Formula	Case	Theory	Remark	Result
adsorbed CH₄ on a bare α-MoO₃ (010) surface	adsorbed without dissociation, 0.77/nm²	ωB97M-V//r²SCAN+rVV10	-	adsorption energy (negative if bound) -0.13 eV
N₂O/Ru(0001)	-	rev-vdW-DF2	this method missed its lab check; some starts fell apart, so it may be short-lived	adsorption energy (negative if bound) -1.25 eV; formation energy (against NH3(g), H2O(g) and H2(g)) 3.14 eV
SiCl₄ on Si(100)-(2×1) bearing an OH–H pair on every dimer in the same-side (non-alternating) arrangement along the row	adsorbed without dissociation, 0.85/nm²	RPBE-D3//r²SCAN+rVV10	not checked against measurements	adsorption energy (negative if bound) -0.35 eV
InCl₃ adsorbate on NH₂/NH-terminated β-Si₃N₄(0001) (6.0 NH₂ nm⁻², 6.0 NH nm⁻²)	adsorbed without dissociation, 0.67/nm²	RPBE-D3//r²SCAN+rVV10	not checked against measurements; counts from the monomer, though the vapour can be largely dimers	adsorption energy (negative if bound) -1.83 eV
MoCl₅/Ge(100) adsorption system, bare p(2×2) substrate with buckled dimers	adsorbed without dissociation, 0.78/nm²	r²SCAN+rVV10	this method missed its lab check	adsorption energy (negative if bound) -3.35 eV
cyclo[CH2CH2CH2CH2CHCH] adsorbed on W(110)	-	rev-vdW-DF2	this method missed its lab check	adsorption energy (negative if bound) -1.85 eV; formation energy (against CH4(g) and H2(g)) 3.38 eV
Hf(OEt)4 adsorbed on α-cristobalite SiO2(101) with 2.4 OSiMe3 and 2.4 OH per nm²	adsorbed without dissociation, 0.61/nm²	HSE06-D3//r²SCAN+rVV10	not checked against measurements; one of several forms of this termination; counts from the monomer, though the vapour can be largely dimers	adsorption energy (negative if bound) -1.06 eV
thiophene adsorbed on 4H-SiC(0001), with one OH on each top Si atom	adsorbed without dissociation, 1.02/nm²	RPBE-D3//r²SCAN+rVV10	not checked against measurements; an idealized termination	adsorption energy (negative if bound) -0.38 eV